First-principles data

| Crystal | Symmetry | System | Method | τ_ideal [GPa] | γ at τ_max [%] |
|---|---|---|---|---|---|
| Mn-Co-Ga compound MnCoGa | No. 107 | plane: (1 1 0), along: 3 -3 1 | r²SCAN | 7.1 | 22 |